Computed values

crystal, symmetry, case, theory, result, expt.
MnFeO(AsO4), C2/c, -, PBE+U, density ρ 4.31 g/cm³, -
Cu2FeGeS4, I-42m, -, r2SCAN, density ρ 4.33 g/cm³; energy relative to competing phases -7 meV per atom; E_coh per atom 3.99 eV atom⁻¹, "density 4.26 g/cm³ (tetragonal, X-ray density)"
orthorhombic VNbGdN₄, Amm2, -, r2SCAN, density ρ 7.62 g/cm³; E_coh per atom 6.20 eV atom⁻¹; density of states at the Fermi energy 0.178 per eV per atom, -
orthorhombic Cr₂VB₂C, Cmmm, NM calculation, r2SCAN, density ρ 6.10 g/cm³; E_coh per atom 5.75 eV atom⁻¹; density of states at the Fermi energy 0.462 per eV per atom, -
monoclinic Os₃WLaB₄, Pc, -, PBE, density ρ 12.99 g/cm³; energy relative to competing phases 54 meV per atom; E_coh per atom 7.33 eV atom⁻¹; density of states at the Fermi energy 0.40 per eV per atom, -
monoclinic TcCoLi₂O₄, C2, -, r2SCAN+U, density ρ 5.25 g/cm³; energy relative to competing phases 18 meV per atom, -
CaY2Te4, P-3m1, -, r2SCAN+rVV10, density ρ 4.87 g/cm³; energy relative to competing phases 67 meV per atom; E_coh per atom 4.68 eV atom⁻¹, -
orthorhombic IrCrO₄, Pmmm, -, r2SCAN, density ρ 8.42 g/cm³; energy relative to competing phases 19 meV per atom; E_coh per atom 5.22 eV atom⁻¹; density of states at the Fermi energy 0.29 per eV per atom, -
cubic CuS (cupric sulfide), F4̄3m, -, r2SCAN, density ρ 4.61 g/cm³; E_coh per atom 3.70 eV atom⁻¹; density of states at the Fermi energy 0.82 per eV per atom, "CuS (P63/mmc): density 4.68 g/cm³, cohesive energy 670.2 kJ/mol, or 3.473 eV per atom (298 K)"
monoclinic Ca₃C₂O₁₃S₂, P2, -, r2SCAN, density ρ 2.59 g/cm³; energy relative to competing phases 49 meV per atom; E_coh per atom 5.41 eV atom⁻¹, -
trigonal CrInSe₃, P3̄m1, -, r2SCAN+rVV10, density ρ 5.47 g/cm³; E_coh per atom 3.59 eV atom⁻¹, -
chalcopyrite copper indium disulfide, -, -, PBE, density ρ 4.61 g/cm³; E_coh per atom 3.48 eV atom⁻¹; density of states at the Fermi energy 0.004 per eV per atom, "density 4.74 g/cm³ (roquesite, X-ray density)"
orthorhombic HfO₂ (hafnium dioxide), Pca2₁, -, r2SCAN, density ρ 10.47 g/cm³; energy relative to competing phases 20 meV per atom; E_coh per atom 7.80 eV atom⁻¹, "HfO2 (monoclinic, P21/c): cohesive energy 7.81 eV per atom (atomization enthalpy at 298 K, thermochemical cycle); HfO2 (phase not stated): density 10.108 g/cm³ (X-ray diffraction)"
tetragonal SnPd₂Th₂, P4/mbm, -, r2SCAN, density ρ 11.03 g/cm³, -
NaLaTiO4, P4/nmm, -, r2SCAN, density ρ 4.91 g/cm³; energy relative to competing phases -1 meV per atom; E_coh per atom 6.25 eV atom⁻¹, -
hexagonal InEuBS₃, P6̄, -, r2SCAN+rVV10, density ρ 4.40 g/cm³; E_coh per atom 4.44 eV atom⁻¹, -